DFT results

According to DFT (r2SCAN), As1 Cu1 Sr3 Te2 in P6_3/mmc, #194 has an electronic permittivity by r2SCAN of 7.90.

At the DFT (r2SCAN) level, Cu2 Rb2 S1 Te1 in P2_1/m, #11 shows a volume of 31.9 Å³ per atom.